Computed values

TlHgAuTe2 (Pnma), temperature: 600 by PET-OMat, anharmonic (SCPH), on a structure that the potential relaxed and DFT didn't -> σ^A (600 K, SCPH, MLIP, no zero-point motion) 0.64